| Crystal | Symmetry | Case | Functional | Remark | Formation energy [eV/atom] |
|---|---|---|---|---|---|
| Zr4In2N | I41/amd | - | SevenNet-l3i5 (machine-learned potential) | - | -0.77 |
| MnCrAl₂B₂ | C2/m | - | TM | doubtful: it includes the strain energy of another functional's geometry | -0.37 |
| gamma-Ba₄Ta₂O₉ | P6₃/m | - | SevenNet-l3i5 (machine-learned potential) | - | -2.96 |
| SrPbCuO3 | C2/c | - | MACE-MPA-0 (machine-learned potential) | - | -1.59 |
| ordered IrAsTe₀.₅Se₀.₅ | P2₁ | - | MACE-MPA-0 (machine-learned potential) | - | -0.45 |
| Cd8S4SeTe3 | Cm | - | BEEF-vdW | doubtful: it includes the strain energy of another functional's geometry | -0.54 |
| LuWO₄ | C2/c | - | BEEF-vdW | doubtful: it includes the strain energy of another functional's geometry | -2.66 |
| ordered Sc₃Hf₀.₅Zr₀.₅ | Pmm2 | - | r2SCAN | - | 0.01 |
| La₂NiPtPd₄B | I4mm | - | r2SCAN | - | -0.71 |
| CrIr3 | Pm-3m | - | r²SCAN+rVV10 | doubtful: it includes the strain energy of another functional's geometry | -0.24 |
| HfZrTiNi₄As₄ | Pm | - | r2SCAN | - | -0.82 |
| YAuSi | P-62m | - | r2SCAN | - | -0.86 |
| PdIn₂ | I4/mcm | - | LDA | - | -0.43 |
| Sr₄SnPbS₆ | C2 | - | LAK | doubtful: it includes the strain energy of another functional's geometry | -1.84 |
| ordered NiRuCo₂Si₁.₅Ge₀.₅ | Pm | - | LDA | doubtful: it includes the strain energy of another functional's geometry | -0.43 |
| TaNi₂Te₂ | Pnma | sheet, 1-layer slab | MACE-MPA-0 (machine-learned potential) | doubtful: it includes the strain energy of another functional's geometry | -0.37 |
| Mg₂InRu₃Co₆C₃ | C2/m | - | PET-OMat-S (machine-learned potential) | - | -0.04 |
| PtPdV6Si3Ge | Pm | - | PET-OMat-S (machine-learned potential) | - | -0.39 |
| Ti₃RhCo₄Ir₄ | P2/m | - | mBEEF | doubtful: it includes the strain energy of another functional's geometry | -0.58 |
| CoRh₂Se₂S₂ | Imma | - | SevenNet-0 (machine-learned potential) | - | -0.39 |
| BaSrPdAl | R3m | - | r²SCAN+D3(BJ) | - | -0.43 |
| C15 ZrIr₂ | - | - | r²SCAN+rVV10 | doubtful: it includes the strain energy of another functional's geometry | -0.75 |
| Fe₂Co₇Si₃ | Immm | - | SevenNet-0 (machine-learned potential) | - | -0.36 |
| Ti₅NbZn₆ | Immm | - | r2SCAN | doubtful | -0.24 |